DFT results

compound; space group; system; functional; remark; result
cyclo[C(CH2)CHCHCHCH]* + O* → cyclo[C(CH)CHCHCHCH]* + OH* on Ir(211); -; -; RPBE//rev-vdW-DF2; not checked against measurements; energy of reaction with all species adsorbed separately 0.57 eV
an isolated pair of neutral P and Hg atoms; -; lowest electronic state found, relative to the separate atoms; scalar-relativistic CCSD(T); not checked against measurements; "two-body interaction energy at 1.1 Å separation 88.14 eV; two-body interaction energy at 1.2 Å separation 57.01 eV; two-body interaction energy at 1.3 Å separation 37.29 eV; two-body interaction energy at 1.4 Å separation 24.49 eV; two-body interaction energy at 1.5 Å separation 16.05 eV; two-body interaction energy at 1.6 Å separation 10.45 eV"
bare Si(100)-p(2×2) buckled-dimer surface; -; "etch step (*Si)2(*SiCl)SiCl → (*Si)2SiCl2 + *Si (Cl moving from its neighbour; once the site has reacted with 1 Cl2), 1.18 nm² cell"; rev-vdW-DF2//r2SCAN+rVV10; "r2SCAN+rVV10 missed its lab check on barriers; the product is barely a minimum"; reverse activation barrier, E_a,rev 0.00 eV
Hf0.5Zr0.5O2 (T phase, P42/nmc symmetry); -; clamped to the polar phase's (101) plane at -1% biaxial strain, in its own lowest orientation, one quasi-random Hf16Zr16O64 cell; LDA; the same calculation in r2SCAN+rVV10 missed its lab check; "orientationally averaged static dielectric constant, clamped cell 41.2; out-of-plane static permittivity at fixed strain, fourfold axis about 45° from the film normal 38.1; smallest principal static relative permittivity, strain-clamped 19.1; ε_2^S (static, ε_1^S ≤ ε_2^S ≤ ε_3^S, principal values) 49.5; largest principal static ε_r at constant strain 54.9"
gas-phase dissociation SnMe(NMe2)2 → SnMe(NMe2) + NMe2; -; -; B2GP-PLYP-D3(BJ)//ωB97X-D3(BJ); not checked against measurements; bond dissociation energy D_0 1.01 eV
atomic F adsorbed on Al/Ir-terminated IrAl(110); -; -; rev-vdW-DF2; this method missed its lab check; "adsorption energy E_ads (negative = bound) -4.53 eV; reaction energy of formation from gaseous HF and gaseous H2 -0.63 eV"
amorphous In-Zn oxide (In:Zn = 5:1); -; O atom (bonded to 3 In at 2.10 to 2.17 Å), defect-free, quenched sample 2; HSE06 on r2SCAN geometries; "such values missed their lab check; a learned potential made the glass"; oxygen-17 quadrupolar coupling C_Q 6.35 MHz
tantalum metal; Im-3m, #229; Ti_Ta at the (112) CTB, after sliding sideways from the ideal structure; RPBE on r2SCAN geometries; not checked against measurements; segregation energy at the site closest to the fault plane (negative = bound) -0.097 eV
amorphous InGaZnO_x (In/Ga/Zn molar ratio 10/1/1); -; "10 non-hydroxyl O atoms (those within 4 Å of the defect) at interstitial H (charge -1; as a hydroxyl; nearest metals In at 2.5 Å, In at 2.8 Å, In at 2.8 Å, Ga at 2.8 Å and Zn at 2.9 Å)"; r2SCAN; "not checked against measurements; a learned potential made the glass; it may ionize in a larger cell; metals trap two of the electrons, and in HSE06 such forms are almost never as stable as charge +1; includes a lasting rearrangement of the glass; without the cell's charged background, about 0.2 eV higher per unit of positive charge"; average initial-state O 1s BE shift vs. the same atoms in the defect-free cell -0.18 eV
amorphous In-Ga-Zn oxide (In:Ga:Zn = 3:1:2); -; Zn atom (bonded to 5 O at 1.96 to 2.21 Å), defect-free, quenched sample 6; r2SCAN with semicore states; "such values missed their lab check; a learned potential made the glass"; ⁶⁷Zn quadrupole coupling C_Q (eQV_zz/h) -19.3 MHz
oxygen vacancy in TiN(001)/m-ZrO2(010)/TiN(001) stack with 5.5 extra O atoms per nm²; -; 4.2 Å from the electrode's outer plane at interface 2, in the monoclinic ZrO2, at a site bonded to 3 Zr, 9.2×10¹³ per cm²; LAK; "one site in one model; not checked against measurements"; "defect formation energy at the electrode Fermi level, referenced to O2 molecules 4.68 eV; E_scav of this O onto an interior N site of the electrode, that N pushed towards or into the interface (negative = favourable) 3.99 eV; gettering energy of this site's O at pre-existing N vacancies in the electrode (negative = favorable) -0.05 eV; relocation energy of oxygen from this site to the nearest interface (negative if favorable) 2.73 eV"
uncovered (111) face of platinum; -; "C atom (in C5H5Ru; bonded to H, 2 C and Ru; one of 5 alike) of the adsorbed product of the step RuCp2 → Ru(C5H5)* + C5H5*, coverage 0.94 per nm²"; r2SCAN+rVV10; "the program warned about the relaxation's electronic state; the product may have lower forms"; "C-H bond distance 1.08 angstrom; d_min(C–C) 1.43 angstrom; length of the longest carbon–carbon bond 1.44 angstrom; C-Ru bond distance 2.17 angstrom; height z (z = 0 at the top heavy atom of the adsorbate-free surface) 3.8 angstrom"
the 180° domain wall on (11-20) in wurtzite AgI; -; the armchair inversion boundary, at -3% biaxial strain across the polar axis; HSE06 on r2SCAN+rVV10 geometries; "not checked against measurements; small changes of the gap are unreliable"; "calculated bandgap energy (of a single domain, on the supercell's k-mesh) 2.5 eV; calculated bandgap energy (with the walls, on the supercell's k-mesh) 2.4 eV; ΔE_VBM relative to a single domain -0.04 eV; CBM relative to the single-domain CBM -0.09 eV"
Pt-Hg compound PtHg4; Im-3m, #229; r2SCAN structure; r2SCAN + spin-orbit coupling + Boltzmann transport with a constant mean free path; the same calculation in r2SCAN missed its lab check; "n_H(295 K) from the magnitude of the mean Hall coefficient 0.230 ×10²² cm⁻³; μ_Hall/ℓ (T = 295 K, MFP ℓ in nm) 6.67 cm2/V·s"
MgCu2-type BaPd2; -; r2SCAN structure; LAK + Boltzmann transport with a constant mean free path; not checked against measurements; "[ρ(B) − ρ(0)]/ρ(0) (orbital, B ⊥ J, mean of three axes, Bλ = 100 T nm) 2.7 %; [ρ(B) − ρ(0)]/ρ(0) (orbital, B ⊥ J, mean of three axes, Bλ = 1000 T nm) 130 %; orbital contribution to the longitudinal magnetoresistance at Bλ = 100 T nm, averaged over x, y and z 0.49 %; orbital contribution to the longitudinal magnetoresistance at Bλ = 1000 T nm, averaged over x, y and z 8.1 %"
freestanding (111)-oriented monoclinic ZrO2 (P21/c) thin film with a thickness of 5 cation layers; -; in-plane lattice relaxed, with areas as cut, bare; r2SCAN+rVV10; this method missed its lab check; "Δd_1,2/d_bulk (cation layers counted from the surface, average of both surfaces) 0.7 %; Δd_2,3/d_bulk (cation layers counted from the surface, average of both surfaces) 1.5 %"
wurtzite AlN with 8.33% In on the cation sublattice; -; (0001) film at +2% biaxial strain, one quasi-random Al44In4N48 cell, uniform polarization reversal through the layered hexagonal structure; r2SCAN+rVV10; not checked against measurements; "polarization reversal barrier 326.2 meV per formula unit; relative energy of the reversed state (initial state = 0, dopants not redistributed) 0.1 meV per formula unit; ½ΔP on switching, c-axis component 123.3 μC/cm2"
bare Mo(110) vs. amorphous Si3N4 (4.3 nm⁻² NH2, 4.3 nm⁻² NH); -; "initial uptake of bis(tert-butylimido)bis(dimethylamido)molybdenum after the inhibitor (dimethylamino)trimethylsilane (100 Pa; a layer with a one-molecule gap in each cell wherever it stays), precursor at 10 Pa"; transition-state theory on r2SCAN+rVV10 (no better than guessing on published processes); "this method missed its lab check on sticking probabilities; first steps on ideal surfaces, not a film's selectivity; one patch of a glass that a learned potential made; the slab has a lower form; this approach missed its lab check on selectivity; uptake on Mo(110) may be too high"; "log10 of the uptake rate ratio of Mo(110) to Si3N4 at 150 °C 4.6; log10 of the uptake rate ratio of Mo(110) to Si3N4 at 250 °C 5.5; log10 of the uptake rate ratio of Mo(110) to Si3N4 at 350 °C 6.0"
the gas-phase dissociative ionization e⁻ + RuH2(CO)4 → RuH2(CO)3 + CO⁺ + 2 e⁻; -; -; r2SCAN-D4//ωB97X-D3(BJ); not checked against measurements; reaction threshold energy from thermochemistry at 0 K 15.55 eV
gaseous Ta(NEt)H2; -; name: (ethylimido)dihydridotantalum; ωB97M-V//ωB97X-D3(BJ); not checked against measurements; first adiabatic ionization energy 7.06 eV
contact between two (0001) faces of VSi2 in the C40 structure with 7 chlorine atoms per square nanometer in between; -; listed from the bottom up, close-packed rows parallel; LDA + Landauer transport; "the same calculation in r2SCAN missed its lab check on sharp joins of pure metals; an idealized interface; its magnetic state is unsure"; "spin-up specific resistance 13.4 fΩ m²; spin-down specific resistance 13.5 fΩ m²"
bare MgO(100); -; "etch step *OH + *OH → *O + H2O(g) (H2O forming from OH and a neighbouring OH; once the site has reacted with 2 HBr), 1.41 nm² cell"; r2SCAN+rVV10; "not checked against measurements; a higher saddle may lie on the way; the initial surface may have a lower form; the saddle covers only a later part of the step"; "E_a 1.60 eV; overall E_a (max. rise from any state to a later one, incl. desorption) 1.99 eV"
amorphous In-Ga oxide (In:Ga = 1:5); -; O atom (bonded to 2 In and 2 Ga at 1.89 to 2.26 Å), defect-free, quenched sample 2; r2SCAN; "such values missed their lab check; a learned potential made the glass"; "oxygen-17 quadrupolar coupling C_Q -2.22 MHz; η (EFG) 0.24"
CH3CHCH2 adsorbed on W(110); -; -; r2SCAN+rVV10//rev-vdW-DF2; the same calculation in rev-vdW-DF2 missed its lab check on binding energies; "harmonic-oscillator adsorption free energy at 10 Pa, 200 °C -0.91 eV; harmonic-oscillator adsorption free energy at 10 Pa, 300 °C -0.64 eV; harmonic-oscillator adsorption free energy at 10 Pa, 400 °C -0.36 eV"
In-Zn-O in the amorphous phase (In:Zn at. ratio 2:1); -; Zn atom (bonded to 4 O at 1.91 to 2.07 Å), defect-free, quenched sample 2; LAK on r2SCAN geometries; "such values missed their lab check; a learned potential made the glass; the sign means little, as η is near 1"; ⁶⁷Zn quadrupole coupling C_Q (eQV_zz/h) -27.6 MHz
β-Si3N4(0001) with 6.0 NH2 and 6.0 NH per nm²; -; "reaction N-Hf(C5H5)(NMe2)2* + N2H4 → N-Hf(C5H5)(NMe2)(NHNH2)* + HNMe2 (co-reactant's ligand exchange; following N-H* + HfCp(NMe2)3 → N-Hf(C5H5)(NMe2)2* + HNMe2; the grafted Hf is bonded to one NH of the surface), 1.50 nm² cell"; HSE06-D3(BJ)//r2SCAN+rVV10; r2SCAN+rVV10 missed its lab check on barriers; "E_a from the adsorbed state 0.98 eV; apparent barrier referenced to separated reactants 0.47 eV; reverse barrier from the adsorbed products 0.44 eV; effective energy barrier including the desorption step (largest climb from any state to any later state) 0.98 eV"
gas-phase dissociation SbMe2(iPr)⁺ → SbMe2 + iPr⁺; -; -; ωB97M-V//ωB97X-D3(BJ); not checked against measurements; ΔE of dissociation at 0 K 1.81 eV
amorphous In-Ga-Zn oxide (In:Ga:Zn = 2:1:1); -; "In atom (bonded to 5 O; 3.84 Å from the defect) at an O vacancy holding one H (charge +1; as H on metal; the missing O was bonded to 2 In and 1 Ga; nearest metals In at 2.1 Å, In at 2.4 Å, Zn at 2.6 Å, Ga at 2.7 Å and Zn at 3.1 Å)"; r2SCAN; "not checked against measurements; a learned potential made the glass; without the cell's charged background, about 0.2 eV higher per unit of positive charge; with the core hole its sign may differ"; "initial-state indium 1s core-electron binding energy minus its mean value in the film without defects 0.14 eV; In 1s binding energy shift in the initial-state approximation, relative to the same atom without the defect 0.04 eV"
polar Pca2₁ Hf0.5Zr0.5O2 containing Gd on 12.5% of cation sites together with compensating O-site vacancies on 3.12% of O sites; -; (001) film at -2% biaxial strain, one quasi-random Hf14Zr14Gd4O62 cell; r2SCAN+rVV10; not checked against measurements; "a-axis lattice constant 5.162 angstrom; b 4.985 angstrom; unit-cell parameter c 5.210 angstrom"
hafnium zirconate; Pc, #7; Cu_Hf, polar orthorhombic phase, Hf and Zr in alternate (001) planes, charge -1, spin 1, about C1 symmetry, nucleus: Cu with 5 O at 1.93 to 2.09 Å, part of the defect and with the most spin; DD-PBE0 on HSE06 geometries; not checked against measurements; e²Qq/h for ⁶³Cu -16.3 MHz
ruthenium metal; P63/mmc, #194; B–vacancy complex; r2SCAN+rVV10 on rescaled r2SCAN geometries; not checked against measurements; "log₁₀ c_v for 50% B trapping at 100 °C (c_v in vacancies per host atom) -28.5; log₁₀ c_v for 50% B trapping at 400 °C (c_v in vacancies per host atom) -16.6; log₁₀ c_v for 50% B trapping at 800 °C (c_v in vacancies per host atom) -11.1"
etch reaction of Si(SiH3)F2-SiH3 with NH4⁺/F⁻ (silicon cluster model, Si-Si bond breaking, aqueous); -; 3 further explicit waters, etchant at 1 mol/L, its parts already together, associative path; PBE0-D3(BJ)/SMD//B3LYP-D4; this method missed its lab check; "complexation free energy at 25 °C (reactant complex minus separated reactants) 27.2 kJ mol⁻¹; relative Gibbs energy of intermediate 1 (adduct, 25 °C, separated reactants = 0) -5.9 kJ mol⁻¹; Gibbs energy of the second transition state relative to the separated reactants (Si-O forms and Si-Si breaks, 25 °C) 63.7 kJ/mol; Gibbs energy of the 2nd intermediate with respect to the infinitely separated reactants at 25 °C (bond ruptured, new group attached to the centre) 49.6 kJ mol⁻¹; relative free energy of the product complex (PC) at 25 °C, with the sum of the isolated reactants set to zero -105.8 kJ mol⁻¹"